DFT results

At the DD-r2SCANH with spin-orbit coupling level, Mg2CdP2 (space group P-3m1) shows an Eg^dir − Eg (DD-r2SCANH) of 0.83 eV.

According to DD-r2SCANH with spin-orbit coupling, Hg2 O12 S3 Zn2 (space group C2/c) has an Eg^dir − Eg (DD-r2SCANH) of 0.17 eV.

According to DD-r2SCANH with spin-orbit coupling, Cl3 Cs2 I1 Sn1 (space group Cmc21) has an Eg^dir − Eg (DD-r2SCANH) of 0.05 eV.

At the DD-r2SCANH with spin-orbit coupling level, In1 Rb1 S6 Si2 (space group I4/mcm) shows an Eg^dir − Eg (DD-r2SCANH) of 0.05 eV.

At the DD-r2SCANH with spin-orbit coupling level, H6 Mn1 Na1 Th1 (space group F-43m) shows an Eg^dir − Eg (DD-r2SCANH) of 0.07 eV.

At the DD-r2SCANH with spin-orbit coupling level, Li1 O3 Sb1 (space group Pnna) shows an Eg^dir − Eg (DD-r2SCANH) of 0.00 eV.

According to DD-r2SCANH with spin-orbit coupling, Ga4GeSiS4 (space group R3m) has an Eg^dir − Eg (DD-r2SCANH) of 0.00 eV.

According to DD-r2SCANH with spin-orbit coupling, F8 Ge1 Pb2 (space group C2/m) has an Eg^dir − Eg (DD-r2SCANH) of 0.15 eV.

At the DD-r2SCANH with spin-orbit coupling level, La2 O2 Se1 (space group I4/mmm) shows an Eg^dir − Eg (DD-r2SCANH) of 0.10 eV.

According to DD-r2SCANH with spin-orbit coupling, Nb2 O9 Sr3 Zn1 (space group P-3m1) has an Eg^dir − Eg (DD-r2SCANH) of 0.30 eV.

According to DD-r2SCANH, KH2F3 (space group Immm) has an Eg^dir − Eg (DD-r2SCANH) of 0.00 eV.

According to DD-r2SCANH with spin-orbit coupling, Li2BaSrSb2 (space group P63/mmc) has an Eg^dir − Eg (DD-r2SCANH) of 0.22 eV.